Sr<sub>2</sub>MgGa in P4/mmm
functional: r²SCAN
ε′(633 nm): -8.1
imaginary part of the dielectric function at 633 nm: 12

ZrNbZn<sub>4</sub> in F-43m
functional: r²SCAN
ε′(633 nm): 1.1
imaginary part of the dielectric function at 633 nm: 20

TiVMnFe in P4mm
functional: r²SCAN
ε′(633 nm): 3.3
imaginary part of the dielectric function at 633 nm: 19

MnFe6Ga in P-6m2
functional: r²SCAN
ε′(633 nm): 4.5
imaginary part of the dielectric function at 633 nm: 33

Hf2Ni2Sn in P4/mbm
functional: r²SCAN
ε′(633 nm): 6.7
imaginary part of the dielectric function at 633 nm: 23

CaPd<sub>2</sub>InGa in P4/nmm
functional: r²SCAN
ε′(633 nm): -13
imaginary part of the dielectric function at 633 nm: 10

Ca<sub>2</sub>NiCuAs<sub>2</sub> in P-6m2
functional: r²SCAN
ε′(633 nm): 4.9
imaginary part of the dielectric function at 633 nm: 7.9

Zr<sub>5</sub>NbRu<sub>6</sub> in Immm
functional: r²SCAN
ε′(633 nm): 5.9
imaginary part of the dielectric function at 633 nm: 24

Ca<sub>4</sub>Pt<sub>2</sub>AgAu in R-3m
functional: r²SCAN
ε′(633 nm): -7.0
imaginary part of the dielectric function at 633 nm: 14

CaIrZnAl in C2/m
functional: r²SCAN
ε′(633 nm): -3.1
imaginary part of the dielectric function at 633 nm: 15

InGaSn<sub>4</sub> in Immm
functional: r²SCAN
ε′(633 nm): -37
imaginary part of the dielectric function at 633 nm: 24

CaPt<sub>4</sub>Ga<sub>2</sub>Al in R-3m
functional: r²SCAN
ε′(633 nm): -7.2
imaginary part of the dielectric function at 633 nm: 15

CaPd in Cmcm
functional: r²SCAN
ε′(633 nm): -5.9
imaginary part of the dielectric function at 633 nm: 12

BaCuMgSe<sub>3</sub> in Cmcm
functional: r²SCAN
ε′(633 nm): 3.0
imaginary part of the dielectric function at 633 nm: 0.55

Sr<sub>3</sub>Ni<sub>4</sub>Sb<sub>4</sub> in I-43m
functional: r²SCAN
ε′(633 nm): 1.6
imaginary part of the dielectric function at 633 nm: 11

AgNbS<sub>3</sub> in Cmcm
functional: r²SCAN
ε′(633 nm): 15
imaginary part of the dielectric function at 633 nm: 7.0